First-principles data

1. alpha-quartz SiO2 (space group P3221), Al on Si's site next to interstitial F, charge +1, spin 1/2, about C1 symmetry, nucleus: F with 1 O at 1.41 Å, part of the defect, 2.98 Å from the atom with the most spin: DD-PBE0 on HSE06 geometries (remark: a lower, rearranged state exists; HSE06, which gave the structure, may spread the hole too far) isotropic ¹⁹F hyperfine coupling constant -4.11 MHz, anisotropic hf coupling A_aniso of ¹⁹F (A∥ = A_iso + 2A_aniso) 1.50 MHz, Voronoi spin population of the atom -0.002 electrons
2. HfO2 (space group Pca21), F on O's site, charge 0, spin 1/2, on the O site with 3 Hf at a mean 2.10 Å, about C1 symmetry, nucleus: F with 3 Hf at 2.19 to 2.28 Å and 1 O at 2.49 Å, part of the defect, 2.19 Å from the atom with the most spin: HSE (remark: this charge is never the stable one; the electron may be partly the host's own; in a test radical the isotropic part was over 25% off the all-electron value) isotropic ¹⁹F hyperfine coupling constant -4.29 MHz, anisotropic hf coupling A_aniso of ¹⁹F (A∥ = A_iso + 2A_aniso) 3.28 MHz